Computed values

| formula | space group | theory | remark | mixing energy relative to HfO2 and WO2 in the P21/c structure [meV atom⁻¹] |
|---|---|---|---|---|
| triclinic Hf3 O8 W1 | P1 | revTPSS | doubtful: it includes the strain energy of another functional's geometry | 79.27 |
| HfWO4 | Pc | revTPSS | doubtful: it includes the strain energy of another functional's geometry | 71.84 |